[r²SCAN+U] SrMn2O3 (P-3m1): magnetic moment per atom = 0.0 μ_B/atom
[GGA-PBEsol] TaC (tantalum(IV) carbide) (P6_3/mmc, #194): modulus of rigidity (G) = 224 GPa, Young's modulus = 550 GPa; vs expt.: TaC (B1, Fm-3m): shear modulus = 220 GPa (300 K); TaC (Fm-3m): Young's modulus = 560 GPa
[HSE] HfTiTa4O8N4 (P2_1, #4): theoretical bandgap energy = 3.2 eV
[r²SCAN] TiWSi4 (P6_422, #181): theoretical bandgap energy = 0.0 eV
[r²SCAN+U] BeCoCr4O8 (F-43m, #216): E_form = -2.3 eV per atom
[r²SCAN] Mo4TcSiB2 (I4/mcm), spin-orbit: if heavy: r2SCAN logarithmically averaged phonon energy ħω_log, with the spin-orbit coupling correction if any = 19.8 meV, r2SCAN London penetration depth λL in the clean limit, including any SOC correction = 63 nm, r2SCAN superconducting coherence length in the clean limit, including any spin-orbit correction = 15 nm, spread of the SC gap Δ(k) over the FS (r2SCAN, incl. any SOC correction) = 21 %, λ⟨ω²⟩ (r2SCAN, with any SOC correction) = 684 meV²
[HSE] BaSrHgGe (P4/nmm, #129): theoretical Eg^dir = 0.59 eV
[r²SCAN] Mn2GeN3 (Cmc2_1, #36): E_form = -0.4 eV per atom
[r²SCAN+rVV10] ZnTiO3 (zinc metatitanate) (R-3c, #167): bulk modulus K = 225 GPa
[r²SCAN] YbO (ytterbium(II) oxide) (Fm-3m, #225): E_form = -3.2 eV per atom
[full matrix elements in PBEsol, on HSE06's bands] InGaO3 (R3c, #161), carriers: electrons: electron mobility μe (full matrix elements) = 370 cm2/V·s
[r²SCAN+rVV10] Ge2SbAs3 (Pbam, #55): theoretical bandgap energy = 0.8 eV
[GGA-PBEsol] La2YMg2(105) slab (I4/mmm, #139): WF = 3.4 eV
[r²SCAN0] CaIrO3-type aluminum(III) oxide: theoretical bandgap energy = 8.2 eV; vs expt.: Al2O3 (α, R-3c): band gap = 8.8 eV (direct)
[r²SCAN+rVV10] LiCd2AlTe4 (Pmn21): density = 4.97 g/cc, E_hull (compound itself excluded from the hull) = 1 meV atom⁻¹, E_coh per atom = 2.93 eV per atom
[r²SCAN+rVV10] Zn2Ru5Te12 (Pmn21): E_form = -0.4 eV per atom
[G0W0@PBEsol] Fe5CoB2 (Amm2, #38), start: PBEsol: PBEsol+G0W0 quasiparticle lifetime of electrons 2 eV above the Fermi level = 2.9 fs, PBEsol+G₀W₀ inelastic mean free path (IMFP) of 2 eV electrons = 0.9 nm, PBEsol+G0W0 quasiparticle lifetime of holes 2 eV below the Fermi level = 4.4 fs, hole inelastic mean free path at 2 eV (G0W0 on top of PBEsol) = 0.6 nm, PBEsol+G₀W₀ inelastic mean free path (IMFP) of 5 eV electrons = 0.7 nm, majority-to-minority electron IMFP ratio λ↑/λ↓ at 2 eV from G₀W₀ with a PBEsol starting point = 10.6
[r²SCAN] Li4Y2Zr3N7 (P-3m1, #164): magnetic moment per atom = 0.0 μ_B/atom
[r²SCAN+rVV10] Ag3Au2(105) slab (I4/mmm, #139): E_surf = 1.2 J/m^2
[r²SCAN] BaLa7Y7HfO24 (P1): magnetic moment per atom = 0.0 μ_B/atom
[r²SCAN] LaScTe3 (Pnma): volume per atom = 32 Å3/atom
[r²SCAN+rVV10] PbBi2Te2Se2(011) slab (Pnma, #62): E_surf = 0.4 J/m^2
[HSE06+D3] SOF2 (Pmn21): magnetic moment per atom = 0.0 μ_B/atom
[r²SCAN] AgCdZn2 (Cmcm, #63): bulk modulus K = 88 GPa